First-principles data

PbSnCl4 [R-3m], -2.4% biaxial strain in the (11-20) plane by PBE0@PBE -> calculated Eg 4.56 eV